First-principles data

compound, symmetry, case, theory, remark, result, experiment
Pt5Se8Te2, P3m1, "neutral Pt on the Te site (Pt_Te) (site 1 of 2), vs. pure elements, 45 atoms/cell", HSE06+D3(BJ), doubtful: it includes the strain energy of another functional's geometry, E_f 1.3 eV, -
CdHgZnTe3, P3m1, "neutral Zn-on-Hg antisite (site 1 of 2), 36-atom cell, from the pure elements", PET-MAD-S 1.6 (machine-learned potential), -, E_f -0.8 eV, -
Cr3Pd, Pm-3n, -, DFT-PBEsol, -, mean atomic volume 12 A^3/atom, -
Cu3Ag3Sn2Sb2, Pm, -, PET-OMat-S (machine-learned potential), -, formation enthalpy 0.1 eV per atom, -
InTiF5, Imm2, -, DFT-HSE06, -, calculated band-gap energy 2.1 eV, -
strontium silver tantalum sulfide (SrAgTaS4), P2_1/m, "(100) facet, thickness t = 11.8 Å", DFT-HSE06, -, ionization potential 6.6 eV, -
indium aluminum gallium phosphide (In6AlGa3P10), Pm, -, SevenNet-l3i5 (machine-learned potential), -, formation enthalpy -0.3 eV per atom, -
KLiS, P63/mmc, "(11-20) surface, 8.3 Å film", DFT-HSE06, -, average nearest-neighbor distance 2.532 Å; film thickness t from the outermost nuclear positions 6.534 Å; min. internuclear distance 2.199 Å, -
cadmium mercury telluride (CdHg2Te3), P3m1, "neutral Hg vacancy defect (Vac_Hg) (site 1 of 4), vs. pure elements, 36 atoms/cell", r2SCAN+D3(BJ), doubtful: it includes the strain energy of another functional's geometry, E_f 1.8 eV, -
indium selenide (In2Se), P-3m1, -, DFT-PBEsol, -, mean atomic volume 26 A^3/atom, -
Rh-Ni compound Rh4Ni, I4/mmm, "(001) facet, thickness t = 18.2 Å", DFT-PBEsol, -, surface energy γ 2.9 J m-2, -
calcium scandium zinc sulfide (Ca3Sc3ZnS8), R-3m, "neutral interstitial S (S_i), 60-atom supercell", DFT-r2SCAN, -, density of states within about 0.4 eV of the Fermi energy 0.250 states/eV per atom, -
Mg-Sc-Sn compound MgSc2Sn, P4/mmm, "neutral Sn vacancy defect (Vac_Sn), vs. pure elements, 32 atoms/cell", DFT-PBEsol, -, E_f 3.6 eV, -
rock-salt ScSe, Fm-3m, "(110) surface, 3.8 Å film", DFT-HSE06, -, density of states within about 0.2 eV of the Fermi energy 0.615 states/eV per atom, -
Ga4N2PAs, Cm, "neutral N-on-P antisite, 32-atom cell", optPBE-vdW, -, density of states within about 0.4 eV of the Fermi energy 0.090 states/eV per atom, -
B8 MgTe, -, -, HISS, -, calculated band-gap energy 1.8 eV, MgTe (phase not stated): band gap = 3.5 eV (approximate)
ClIRb, P-1, "Ca-for-Rb substitution (Ca_Rb), sublattice concentration 1/10", DD-r2SCANH, -, calculated energy separation between the highest filled and lowest empty states 3.067 eV; total magnetization of the cell 1 μ_B; largest atomic spin magnetic moment 0.393 μ_B, -
Heusler Au2GdIn, -, -, MS-PBEl, -, net magnetization 1.8 μB per atom, -
Zr2ZnN, R-3m, -, DFT-r2SCAN, -, density of states within about 0.4 eV of the Fermi energy 0.438 states/eV per atom, -
barium nickel palladium phosphide (Ba2Ni3PdP8), P-4m2, -, OFR2, doubtful: it includes the strain energy of another functional's geometry, mixing enthalpy with respect to I4/mmm BaPd2P4 and I4/mmm BaNi2P4 6.364 meV per atom, -
ScUCu4Si4, Imma, -, PET-OMat-S (machine-learned potential), -, mean atomic volume 15 A^3/atom, -
thallium gallium fluoride (TlGaF6), R-3, "Si-for-Ga substitution (Si_Ga), sublattice concentration 1/4", PBEsol+D3(BJ), doubtful: it includes the strain energy of another functional's geometry, ΔE_sub -2.9 eV, -
Bi2O9Si3, P6_3/m, -, DFT-r2SCAN, -, lattice parameter a 6.836 Å; unit-cell edge length c 9.518 Å, -
TiTaNbRh, P4mm, -, PET-OMat-S (machine-learned potential), -, mean atomic volume 17 A^3/atom, -